Computed values

Formula, Case, Functional, Remark, Result
BCl3 adsorbed on the clean NiO(100) surface, "adsorbed as the whole molecule, 0.73 per square nanometre", r²SCAN+rVV10, not checked against measurements; no Hubbard U, adsorption energy (negative if bound) -2.39 eV
MeOH adsorbed on α-cristobalite SiO2(101) with 4.9 NH2 per nm², "adsorbed as the whole molecule, 0.61 per square nanometre", rev-vdW-DF2//r²SCAN+rVV10, "not checked against measurements; the surface is metastable, as it has a lower form", adsorption energy (negative if bound) -0.55 eV
Ti(CH3)Cl3 adsorbed on Al-terminated γ-TiAl(110) precovered with 6.6 C2H5 per nm², supercell area of 1.37 nm², r²SCAN+rVV10//rev-vdW-DF2, the same calculation in rev-vdW-DF2 missed its lab check on clean surfaces; the surface itself rearranges; an adsorbed state may be short-lived; may include a further rebuilding of the surface; the slab's lower magnetic state isn't used, adsorption energy (negative if bound) -0.48 eV
CoCl2 adsorbed on Co/Si-terminated CoSi(100) precovered with 3.4 N(CH3)2 per nm², 1.17 nm² cell, RPBE//rev-vdW-DF2, the same calculation in rev-vdW-DF2 missed its lab check on clean surfaces, adsorption energy (negative if bound) -1.51 eV; change in adsorption energy from the clean surface (positive if weaker) 1.10 eV
"aminated m-HfO2(001) (3.8 bridging NH2, 3.8 bridging OH per nm²) with adsorbed CHF3", "adsorbed as the whole molecule, 0.95 per square nanometre", rev-vdW-DF2//r²SCAN+rVV10, "not checked against measurements; the surface is metastable, as it has a lower form", adsorption energy (negative if bound) -0.32 eV
"(2,4-dimethylpentadienyl)(ethylcyclopentadienyl)ruthenium adsorbed on bare RuAl(110)", "coverage 1.00 per nm², intact", vdW-DF2, "the same calculation in r2SCAN+rVV10 missed its lab check; partly dissociated, with a bond stretched by over 18%", adsorption energy (negative if bound) -0.88 eV
NiCl2 adsorbed on Ni-terminated δ-Ni2Si(100) (axes b < a < c) precovered with 13.4 Si per nm², 1.05 nm² cell, rev-vdW-DF2, this method missed its lab check on clean surfaces; the surface itself rearranges; it may split as it lands, adsorption energy (negative if bound) -3.56 eV; change in adsorption energy from the clean surface (positive if weaker) 0.33 eV
Ni(tmeda)Cl2 adsorbed on Al-terminated NiAl(100), tmeda: tetramethylethylenediamine, r²SCAN+rVV10//rev-vdW-DF2, "the same calculation in rev-vdW-DF2 missed its lab check; may be bound too weakly, as this method favours another spin; some starts fell apart, so it may be short-lived", "adsorption energy (negative if bound) -4.85 eV; formation energy (against Ni(s), CH4(g), NH3(g), HCl(g) and H2(g)) 0.22 eV"
"HfCp(NMe2)3 adsorbed on bare TiN(111), ending in Ti", "adsorbed as the whole molecule, 0.68 per square nanometre", r²SCAN+rVV10, "this method missed its lab check; partly dissociated, with a bond stretched by over 18%; may include a change of the slab's magnetic state; the slab's magnetism is unchecked; the slab's magnetism is probably much exaggerated; at best metastable, as a reacted form is lower in r2SCAN+rVV10", adsorption energy (negative if bound) -4.98 eV
RhCl(CO)2 adsorbed on Rh(211) precovered with 7.5 NH per nm², 1.07 nm² cell, optB88-vdW//rev-vdW-DF2, "the same calculation in rev-vdW-DF2 missed its lab check on clean surfaces; the layer rearranges into a higher form than its reference, and a lower one may exist; an adsorbed state may be short-lived", adsorption energy (negative if bound) -3.10 eV
BH3 adsorbed on Mo(321) precovered with 7.2 Br per nm², 1.11 nm² cell, optB88-vdW//rev-vdW-DF2, the same calculation in rev-vdW-DF2 missed its lab check on clean surfaces, adsorption energy (negative if bound) -2.18 eV; change in adsorption energy from the clean surface (positive if weaker) 0.46 eV
"EtSH adsorbed on bare Si(111), with adatoms and rest atoms (2×2)", "adsorbed as the whole molecule, 0.65 per square nanometre", RPBE-D3//r²SCAN+rVV10, "the same calculation in r2SCAN+rVV10 missed its lab check; at best metastable, as a reacted form is lower in r2SCAN+rVV10", adsorption energy (negative if bound) -0.61 eV